DFT results

rhombohedral Ti2Pt3Cu3 in R32, point defect Pd_Pt, 1 out of 12; r2SCAN; N(E) within ~0.4 eV of E_F: 0.389 states/eV per atom
(010) orthorhombic Ag7Zn2Ga2 surface in Imm2, d_slab = 11.7 Å; PBEsol; specific surface energy: 0.96 J/m^2
monoclinic LaY4As5 in C2/m; rMS-RPBEl (remark: doubtful: it includes the strain energy of another functional's geometry); enthalpy of formation: -1.61 eV/atom
orthorhombic Ru2PtAl3 in Cmmm, neutral point defect Vac_Al (14-fold site), 24-atom cell, chemical potentials of the pure elements; HSE06 (remark: doubtful: it includes the strain energy of another functional's geometry); energy of formation: 5.42 eV
(11-20) rhombohedral ZnSe surface in R3m, d_slab = 9.9 Å; LDA; conduction band minimum below the vacuum level: 4.24 eV [expt.: ZnSe (F-43m): electron affinity = 4.09 eV (approximate value)]
Pb5CdS6 in C2/m; LDA; calculated VBM–CBM gap: 0.74 eV
hexagonal IrCo5 in P-62m, point defect Mn_Co (next to 9 Co and 3 Ir), 1 out of 30; r²SCAN+rVV10 (remark: doubtful: it includes the strain energy of another functional's geometry); substitutional energy: 0.13 eV
trigonal MnCoGe in P31m, neutral point defect Vac_Co, simulation box of 27 atoms; PBEsol; avg. 1NN radial relaxation around the defect (+ outward, − inward): -0.039 Å; largest host-atom relaxation distance: 0.518 Å
TaWSi in Ima2, (010) surface, 6.0 Å film; r2SCAN; vacuum work function: 4.05 eV
(11-20) rhombohedral LaPd2Ga surface in R-3m, d_slab = 4.4 Å; r2SCAN; N(E) within ~0.2 eV of E_F: 0.389 states/eV per atom
triclinic ordered In0.5Ga0.5AlBP3 in P1; PET-OMat-S (machine-learned potential); polycrystalline P-wave velocity: 7.021 km/s; v_t (polycrystal): 4.079 km/s; θ_D from the mean sound velocity: 512.5 K
tetragonal Sr4Zn in I4/mmm; WC; volume per atom: 38.3 Å³/atom
CaBiO3 in R3; r2SCAN; lattice parameter along the a axis: 5.881 Å; cell parameter along the c axis: 14.83 Å
monoclinic In4GaAlSb6 in C2, point defect Cd_In (site 2 of 4), 1 out of 12; HSE06; N(E) within ~0.4 eV of E_F: 0.334 states/eV per atom
tetragonal MgPt5Pd2 in I4/mmm; r2SCAN; volume per atom: 15.1 Å³/atom
(100) tetragonal ordered Hg0.4Zn0.6S0.8Se0.2 surface in I-4m2, d_slab = 7.9 Å; HISS+SOC (remark: doubtful: it includes the strain energy of another functional's geometry); specific surface energy: 0.36 J/m^2
trigonal TiPt3Te8 in P-3m1, neutral point defect Ti_Pt (site 1 of 2), simulation box of 36 atoms; optB86b-vdW; N(E) within ~0.4 eV of E_F: 0.572 states/eV per atom
monoclinic ordered PtS0.5Se0.75Te0.75 in Cm, 2D form, 2-layer stack; N12; N(E) within ~0.2 eV of E_F: 0.284 states/eV per atom
(10-10) trigonal Rb2NaIrBr6 surface in P-3m1, d_slab = 12.7 Å; r2SCAN; specific surface energy: 0.11 J/m^2
(11-20) hexagonal WMo2CrN4 surface in P-6m2, d_slab = 7.0 Å; PBEsol; specific surface energy: 2.69 J/m^2
AlB2-type YB2 in P6/mmm, Lu substituting for Y, 1 in 8; HSE06; N(E) within ~0.4 eV of E_F: 0.230 states/eV per atom
(010) monoclinic Ba2CaWO6 surface in C2/m, d_slab = 5.9 Å; PBEsol; conduction band minimum below the vacuum level: 2.16 eV
BaBi2O4 in R-3m, sheet, 3 layers; r²SCAN+rVV10; E_vac − E_VBM: 4.70 eV
Bi2S2Se in Immm, (010) surface, 8.3 Å film; r2SCAN; specific surface energy: 0.29 J/m^2
monoclinic ZnTiNb2O8 in P2, neutral point defect Vac_Nb (4-fold site), 24-atom cell, chemical potentials of the pure elements; OFR2 (remark: doubtful: it includes the strain energy of another functional's geometry); energy of formation: 15.84 eV
trigonal Zr2TiS6 in P-3m1; HSE06+D3(BJ); calculated largest spacing between adjacent energy levels near the Fermi level: 1.159 eV; calculated energy gap between occupied and unoccupied states: 1.159 eV
tetragonal Ba2MgF6 in I4/mmm; TPSSh; calculated VBM–CBM gap: 8.34 eV
In7Al28As12S2Sb21 in P1, middle pair; r²SCAN+SOC (remark: doubtful: it includes the strain energy of another functional's geometry); pair interaction energy E_int (negative values indicate attraction): 0.079 eV
Y3Pt2Ga4 in C2/m; PET-OMat-S (machine-learned potential); volume per atom: 20.3 Å³/atom
high-pressure clinoenstatite (MgSiO3) in C2/c, point defect Cr_Si, 1 out of 8; HSE06; substitutional energy: 3.53 eV
CaLa2Pt2PdSn3 in Amm2, (110) surface, 7.9 Å film; r²SCAN+SOC; vacuum work function: 2.97 eV
tetragonal LaY5Al4 in P4/mmm; MACE-MPA-0 (machine-learned potential); modulus of rigidity (Hill average): 33.30 GPa; isotropic Young's modulus in the Voigt–Reuss–Hill (VRH) scheme: 83.10 GPa; stiffness matrix element C11: 85.68 GPa; stiffness matrix element C12: 33.78 GPa; stiffness matrix element C13: 45.38 GPa; stiffness matrix element C33: 73.43 GPa